Computed values

compound, space group, method, result
Al2 Hf1 Nb1, No. 123, r2SCAN, mean Bader basin volume (Hf) 16.1 Å³; mean Bader basin volume (Nb) 19.9 Å³; mean Bader basin volume (Al) 17.2 Å³
Rh1 Ru1 Sb2 Sr1, No. 119, r2SCAN, mean Bader basin volume (Sr) 19.4 Å³; mean Bader basin volume (Ru) 21.0 Å³; mean Bader basin volume (Rh) 21.0 Å³; mean Bader basin volume (Sb) 26.2 Å³
La2 Ru1, No. 136, r2SCAN, mean Bader basin volume (La) 30.5 Å³; mean Bader basin volume (Ru) 35.2 Å³
HfTiRh2, Cmcm, r2SCAN, mean Bader basin volume (Hf) 13.1 Å³; mean Bader basin volume (Ti) 10.0 Å³; mean Bader basin volume (Rh) 20.6 Å³
Ba3 F8, No. 8, r2SCAN, mean Bader basin volume (Ba) 24.0 Å³; mean Bader basin volume (F) 15.2 Å³
Bi2 La6 Mn1, No. 189, r2SCAN+rVV10, mean Bader basin volume (La) 30.2 Å³; mean Bader basin volume (Mn) 33.7 Å³; mean Bader basin volume (Bi) 44.5 Å³
Mo4 Ti1 V3, No. 123, r2SCAN, mean Bader basin volume (Ti) 9.9 Å³; mean Bader basin volume (V) 11.0 Å³; mean Bader basin volume (Mo) 18.5 Å³
C34H20, C2, r2SCAN+rVV10, mean Bader basin volume (C) 12.3 Å³; mean Bader basin volume (H) 6.5 Å³
Cu1 Se4 Ti2, No. 227, r2SCAN, mean Bader basin volume (Cu) 14.7 Å³; mean Bader basin volume (Ti) 10.1 Å³; mean Bader basin volume (Se) 27.7 Å³
In3 N3 Sc2 Zr4, No. 15, r2SCAN, mean Bader basin volume (Sc) 10.8 Å³; mean Bader basin volume (Zr) 15.1 Å³; mean Bader basin volume (In) 29.0 Å³; mean Bader basin volume (N) 13.3 Å³
Ag1 Cu1 P2 S6, No. 15, r2SCAN, mean Bader basin volume (Ag) 20.1 Å³; mean Bader basin volume (Cu) 14.7 Å³; mean Bader basin volume (P) 11.3 Å³; mean Bader basin volume (S) 25.7 Å³
Mg1 Ni2 Sn4, No. 166, r2SCAN, mean Bader basin volume (Mg) 7.1 Å³; mean Bader basin volume (Ni) 16.3 Å³; mean Bader basin volume (Sn) 25.9 Å³
Y3Zn3Si2, Cmcm, r2SCAN, mean Bader basin volume (Y) 16.9 Å³; mean Bader basin volume (Zn) 21.8 Å³; mean Bader basin volume (Si) 25.4 Å³
C2 Cr2 La1, No. 70, r2SCAN, mean Bader basin volume (La) 19.7 Å³; mean Bader basin volume (Cr) 10.1 Å³; mean Bader basin volume (C) 13.3 Å³
Ni1 Rh1 Zn6, No. 69, r2SCAN, mean Bader basin volume (Ni) 12.7 Å³; mean Bader basin volume (Rh) 17.0 Å³; mean Bader basin volume (Zn) 12.7 Å³
Ti3TaC4, Cmmm, r2SCAN, mean Bader basin volume (Ti) 7.8 Å³; mean Bader basin volume (Ta) 10.4 Å³; mean Bader basin volume (C) 12.3 Å³
Ga3 Ir4 Mg1 Y2, No. 115, r2SCAN, mean Bader basin volume (Y) 15.4 Å³; mean Bader basin volume (Mg) 5.6 Å³; mean Bader basin volume (Ir) 25.9 Å³; mean Bader basin volume (Ga) 13.9 Å³
Al1 Ge1 Mo1, No. 153, r2SCAN, mean Bader basin volume (Mo) 19.2 Å³; mean Bader basin volume (Al) 7.6 Å³; mean Bader basin volume (Ge) 18.0 Å³
Mg1 S2 Zn1, No. 33, r2SCAN, mean Bader basin volume (Mg) 6.3 Å³; mean Bader basin volume (Zn) 13.3 Å³; mean Bader basin volume (S) 32.4 Å³
Ag1 Co2 Y5, No. 140, r2SCAN, mean Bader basin volume (Y) 19.5 Å³; mean Bader basin volume (Co) 28.7 Å³; mean Bader basin volume (Ag) 36.8 Å³
Hf1 Pd4 Pt3, No. 71, r2SCAN, mean Bader basin volume (Hf) 11.3 Å³; mean Bader basin volume (Pd) 15.1 Å³; mean Bader basin volume (Pt) 17.5 Å³
Ag4 Cd1 S7 Si2, No. 9, r2SCAN, mean Bader basin volume (Ag) 21.4 Å³; mean Bader basin volume (Cd) 20.0 Å³; mean Bader basin volume (Si) 6.0 Å³; mean Bader basin volume (S) 26.7 Å³
NbSe3, P21/m, r2SCAN+rVV10, mean Bader basin volume (Nb) 12.9 Å³; mean Bader basin volume (Se) 24.7 Å³
ScZrFeSi2, C2/m, r2SCAN, mean Bader basin volume (Sc) 10.7 Å³; mean Bader basin volume (Zr) 16.0 Å³; mean Bader basin volume (Fe) 14.7 Å³; mean Bader basin volume (Si) 20.0 Å³
Ge1 Pd8 Sb2, No. 12, r2SCAN, mean Bader basin volume (Pd) 16.6 Å³; mean Bader basin volume (Ge) 12.9 Å³; mean Bader basin volume (Sb) 17.1 Å³
H1 K1 O8 P2 Zr1, No. 13, r2SCAN, mean Bader basin volume (K) 20.2 Å³; mean Bader basin volume (Zr) 10.0 Å³; mean Bader basin volume (H) 1.3 Å³; mean Bader basin volume (P) 2.8 Å³; mean Bader basin volume (O) 17.4 Å³
Ba1 Ir1 Sb2, No. 166, r2SCAN+rVV10, mean Bader basin volume (Ba) 27.8 Å³; mean Bader basin volume (Ir) 25.4 Å³; mean Bader basin volume (Sb) 27.3 Å³
Ag1 Ga1 Sc1, No. 44, r2SCAN, mean Bader basin volume (Sc) 12.0 Å³; mean Bader basin volume (Ag) 23.1 Å³; mean Bader basin volume (Ga) 20.3 Å³
C7H4Cl2N4, P21/c, r2SCAN+rVV10, mean Bader basin volume (C) 9.6 Å³; mean Bader basin volume (H) 5.7 Å³; mean Bader basin volume (N) 13.2 Å³; mean Bader basin volume (Cl) 29.5 Å³
Co1 F1 Na2 Te2, No. 164, r2SCAN, mean Bader basin volume (Na) 9.8 Å³; mean Bader basin volume (Co) 11.9 Å³; mean Bader basin volume (Te) 34.7 Å³; mean Bader basin volume (F) 20.0 Å³
Al9 Mg2 Pt3, No. 63, r2SCAN, mean Bader basin volume (Mg) 6.4 Å³; mean Bader basin volume (Pt) 39.7 Å³; mean Bader basin volume (Al) 10.6 Å³
CsAcGeS4, P21/m, r2SCAN+rVV10, mean Bader basin volume (Cs) 38.6 Å³; mean Bader basin volume (Ac) 24.4 Å³; mean Bader basin volume (Ge) 12.3 Å³; mean Bader basin volume (S) 32.7 Å³